With r²SCAN+U, we obtain for Mg2VWO6 [P1] a ΔEf of -2.59 eV per atom.
Calculations on Ag2CdSnTe3S [Cm] with r²SCAN+rVV10 yield a density of 5.83 g cm⁻³, a decomposition energy (negative if stable) of 53 meV atom⁻¹ and an E_coh per atom of 2.98 eV per atom.
Calculations on HgIn4P4S [R3m] with DFT-HSE06 yield a net magnetic moment μ of 0.00 μB per atom.
With DFT-r2SCAN, we obtain for Co4NiCd5 [P4/mmm] (remark: the magnetic order is undecided) a net magnetic moment μ of 0.00 μB per atom.
Calculations on Zn2GeS4 [I-4] with HSEsol yield a calculated bandgap of 3.11 eV.
With DFT-r2SCAN, we obtain for PdAs2O6 [P-31m] a volume of 10.6 Å3/atom.
With DFT-HSE06, we obtain for bunsenite (NiO) (temperature: 300) a 4ph share of the total scattering rate of heat-carrying phonons at 300 K (HSE06 phonon BTE) of 10.0 % and a Λ at κ_cum/κL = 0.5 (HSE06 phonon BTE, 300 K) of 165.3 nm.
Calculations on B20 RuGe [P2_13] with r²SCANh yield a net magnetic moment μ of 0.00 μB per atom.
Calculations on Ho3ScO6 [R-3] with DFT-HSE06 (remark: 4f moments left out) yield a net magnetic moment μ of 0.00 μB per atom.
In experiments on NaSH (R-3m), the formation enthalpy is -238.9 kJ/mol, or -0.8253 eV/atom (298.15 K). Calculations on NaSH [P2_1/m] with DFT-r2SCAN yield a ΔEf of -0.81 eV per atom.
With DFT-r2SCAN, we obtain for the (210) surface of ZnBeTe2 [P-4m2] a surface formation energy of 0.52 J m-2.
Calculations on Ta3NbB [Cmcm] with r²SCAN+rVV10 yield an incompressibility of 225 GPa.
Calculations on ordered Hf0.125Zr0.875 [P-6m2] with anisotropic Eliashberg theory in r²SCAN yield a Tc within anisotropic Migdal-Eliashberg theory at the r2SCAN level of 1.0 K.
In experiments on TbCo9Si2 (I41/amd), the saturation moment per atom is 0.167 μB. With DFT-r2SCAN, we obtain for TbCo9Si2 [I4_1/amd] (remark: 4f moments left out) a net magnetic moment μ of 1.06 μB per atom.
With Meep, on r²SCAN with the gap of G₀W₀@r²SCAN, we obtain for orthorhombic ZnSiN2 (gap: G0W0, wavelength: 193, period: 100, width: 30, height: 150) a polarization extinction ratio (PER) of the wire grid at 193 nm of 5.3 dB and a wire grid polarizer transmission (193 nm) of 63 %.
With DFT-r2SCAN, we obtain for MgCdZn2S4 [Pc] an incompressibility of 68 GPa.
Calculations on GaTe [R3m] with DFT-r2SCAN yield a r2SCAN λep at a hole doping of 0.05 h⁺/atom of 0.157, a logarithmic average phonon frequency ω_log at 0.05 holes per atom in r2SCAN of 10.2 meV, an anisotropic Tc at a doping of 0.05 holes per atom (r2SCAN) of 0.0 K and a superconducting critical temperature Tc at a hole concentration of 0.05 per atom in r2SCAN of 0.0 K.
With DFT-r2SCAN, we obtain for Na5Sn2 [R-3m] a volume of 26.9 Å3/atom.
With r²SCAN+rVV10, we obtain for In2AlAsSe3 [P1] a density of 5.03 g cm⁻³, a decomposition energy (negative if stable) of 36 meV atom⁻¹ and an E_coh per atom of 3.56 eV per atom.
Calculations on LiMnSnO4 [Imma] with r²SCAN+U with independent particles and r²SCAN+U's gap, where absorption reaches 1 per μm (remark: by direct transitions alone, 0.16 eV above the indirect gap) yield a photon energy at α = 1 × 10⁴ cm⁻¹ of 1.61 eV.
Calculations on the (10-10) facet of ordered Ba1.5Ca1.5SbN [P6_3/mmc] with r²SCAN+rVV10 yield a surface formation energy of 0.76 J m-2.
Calculations on In6ReO12 [R-3] (gap: HSE06) with r²SCAN with the gap of HSE06, with independent particles yield a thickness giving an optical density (OD) of 3 at a wavelength of 193 nm of 178 nm, a film n at 193 nm of 1.88 and an imaginary part of the film's refractive index at 193 nm of 0.59.
Experiment gives CdS (F-43m) a refractive index of 2.5 (hawleyite, at 589 nm). Experiment gives CdS (P63mc) a size of the birefringence of 0.017 (single crystal, at 1400 nm). Calculations on zinc-blende CdS [F-43m] with an independent-particle absorption spectrum (r²SCAN, shifted to G0W0's gap) yield a maximum theoretical power conversion efficiency (PCE) of a solar absorber layer 30 nm thick of 4.05 %, a calculated absorption onset offset E_onset − Eg of 0.01 eV, a birefringence (λ = 589 nm) of 0.000 and a 589 nm refractive index of 2.42.
With derived from AMSET without the carriers' screening of phonons (r²SCAN's bands fitted to HSE06's, with spin-orbit coupling), and from the phonons' Boltzmann equation (r²SCAN+rVV10), we obtain for Zn3BeS4 [I-42m] (temperature: 600, bands: hse06, carriers: electrons, doping: 19) a peak n-type ZT at 600 K with the lattice thermal conductivity scaled from 300 K of 0.059.